- amorphous indium gallium oxide with an atomic In:Ga ratio of 1:5, Ga atom (bonded to 5 O and 1 H; to 6 O without the defect; 2.07 Å from the defect) at an O vacancy holding two H (charge 0; as two H on metals; the missing O was bonded to 3 Ga; nearest metals Ga at 2.0 Å, Ga at 2.1 Å, Ga at 2.5 Å, Ga at 3.4 Å and In at 3.5 Å): DFT (r2SCAN) (remark: not checked against measurements; a learned potential made the glass; with the core hole its sign may differ) initial-state Ga 1s binding-energy shift (relative to its element's mean in the defect-free film) -0.35 eV, initial-state Ga 1s binding-energy shift (relative to the same atom without the defect) 0.33 eV
- amorphous gallium zinc oxide with an atomic Ga:Zn ratio of 1:1, Ga atom (bonded to 4 O; 3.88 Å from the defect) at interstitial H (charge -1; as H on metal; nearest metals Zn at 1.7 Å, Zn at 1.7 Å, Ga at 3.1 Å, Ga at 3.2 Å and Ga at 3.4 Å): DFT (r2SCAN) (remark: not checked against measurements; a learned potential made the glass; usually not the lowest form at this charge; without the cell's charged background, about 0.2 eV higher per unit of positive charge; with the core hole its sign may differ) initial-state Ga 1s binding-energy shift (relative to its element's mean in the defect-free film) 0.08 eV, initial-state Ga 1s binding-energy shift (relative to the same atom without the defect) -0.12 eV
- amorphous InGaZnO₄ with a low mass density of 4.75 g cm⁻³, Ga atom (bonded to 4 O; 3.88 Å from the defect) at an O vacancy with one H 4.1 Å away (charge +1; as H on metal; the missing O was bonded to 2 Ga and 1 Zn; the metals nearest to the vacant site are Zn at 2.0 Å, Ga at 2.5 Å, Ga at 3.3 Å, In at 3.6 Å and In at 3.7 Å): DFT (r2SCAN) (remark: not checked against measurements; a learned potential made the glass; includes a lasting rearrangement of the glass; without the cell's charged background, about 0.2 eV higher per unit of positive charge; with the core hole its sign may differ) initial-state Ga 1s binding-energy shift (relative to its element's mean in the defect-free film) 0.18 eV, initial-state Ga 1s binding-energy shift (relative to the same atom without the defect) 0.02 eV
- amorphous Ga-Zn oxide (Ga:Zn = 5:1), Ga atom (neighbours O at 1.82, 1.90 and 1.93 Å; H at 1.54 Å; nearest metal Zn at 3.05 Å; 1.54 Å from the defect) at an O vacancy with one H 2.8 Å away (charge -1; as H on metal; the missing O was bonded to 3 Ga; the metals nearest to the vacant site are Ga at 1.5 Å, Ga at 1.6 Å, Ga at 2.3 Å, Ga at 2.9 Å and Ga at 3.1 Å): DFT (r2SCAN) (remark: not checked against measurements; a learned potential made the glass; metals trap two of the electrons; without the cell's charged background, about 0.2 eV higher per unit of positive charge; with the core hole its sign may differ) initial-state Ga 1s binding-energy shift (relative to its element's mean in the defect-free film) -0.58 eV, initial-state Ga 1s binding-energy shift (relative to the same atom without the defect) -0.53 eV